Crystal  System  Method  Remark  Result
2H-AlN  hafnium substitutional on aluminum (Hf_Al), charge -1, spin 1, about Cs symmetry, nucleus: Al with 4 N at 1.84 to 1.91 Å, 5.25 Å from the atom with the most spin  hybrid DFT (HSE06)  the ground state is unsure  ²⁷Al quadrupolar coupling constant -3.27 MHz; EFG asymmetry parameter η 0.89; net spin within the atom's Voronoi cell 0.019 electrons; s-orbital spin population in the atom's PAW sphere 0.007 electrons; p-orbital spin population in the atom's PAW sphere 0.007 electrons; d-orbital spin population in the atom's PAW sphere 0.002 electrons
alpha-Al2O3  complex formed by a silicon substitutional on aluminum and a silicon substitutional on aluminum (Si_Al–Si_Al), charge -1, spin 1/2, about C3 symmetry, nucleus: Al with 6 O at 1.84 to 2.03 Å, 3.16 Å from the atom with the most spin, mean of 3 alike  PBEsol on HSE06 geometries  this charge is never the stable one  ²⁷Al quadrupolar coupling constant 2.37 MHz; net spin within the atom's Voronoi cell 0.003 electrons